crystal & symmetry & system & method & result \\
\hline
Cu72Si23Bi & P-6m2 & - & r²SCAN & mass density 7.95 g/cm^3; energy relative to competing phases 46 meV atom⁻¹; cohesive energy of the solid 4.09 eV/atom; density of states at the Fermi level 0.27 per eV per atom \\
monoclinic AgNb$_{2}$Te$_{4}$ & Pm & - & r²SCAN+rVV10 & mass density 7.37 g/cm^3; energy relative to competing phases 21 meV atom⁻¹; cohesive energy of the solid 4.27 eV/atom; density of states at the Fermi level 0.43 per eV per atom \\
Mg8Be(AsO3)(As2O7)3(AsO4)·8H2O & P1 & no spin & r²SCAN & mass density 3.33 g/cm^3; cohesive energy of the solid 4.32 eV/atom \\
triclinic HN$_{8}$Zr$_{10}$ & P-1 & - & r²SCAN & mass density 7.05 g/cm^3; energy relative to competing phases 26 meV atom⁻¹; cohesive energy of the solid 6.83 eV/atom; density of states at the Fermi level 0.37 per eV per atom \\
monoclinic As$_{4}$Ba$_{3}$Cu$_{4}$ & C2/m & - & r²SCAN & mass density 6.14 g/cm^3; energy relative to competing phases 21 meV atom⁻¹; cohesive energy of the solid 3.77 eV/atom; density of states at the Fermi level 0.16 per eV per atom \\
monoclinic Nb$_{12}$Te$_{16}$Tl & Cm & - & r²SCAN+rVV10 & mass density 7.63 g/cm^3; energy relative to competing phases -1 meV atom⁻¹; cohesive energy of the solid 4.82 eV/atom; density of states at the Fermi level 0.39 per eV per atom \\
monoclinic Ge$_{32}$O & C2 & no spin & r²SCAN & mass density 5.22 g/cm^3; cohesive energy of the solid 3.89 eV/atom \\
tetragonal B$_{2}$PbSe$_{4}$ & I422 & - & r²SCAN & mass density 5.78 g/cm^3; energy relative to competing phases 38 meV atom⁻¹; cohesive energy of the solid 3.92 eV/atom \\
hexagonal AlMgPd & P6$_{3}$/mmc & - & r²SCAN & mass density 5.44 g/cm^3; energy relative to competing phases 55 meV atom⁻¹; cohesive energy of the solid 3.75 eV/atom; density of states at the Fermi level 0.28 per eV per atom \\
La3CuSiS7 & P63 & - & r²SCAN & mass density 4.49 g/cm^3; energy relative to competing phases -54 meV atom⁻¹; cohesive energy of the solid 5.31 eV/atom \\
hexagonal Ba$_{8}$C$_{8}$F$_{16}$O$_{24}$PdZn$_{7}$ & P-6 & no spin & r²SCAN & mass density 5.05 g/cm^3; cohesive energy of the solid 5.23 eV/atom \\
monoclinic calcium diantimonide & P2$_{1}$/m & - & r²SCAN+rVV10 & mass density 5.47 g/cm^3; energy relative to competing phases -2 meV atom⁻¹; cohesive energy of the solid 3.32 eV/atom; density of states at the Fermi level 0.20 per eV per atom \\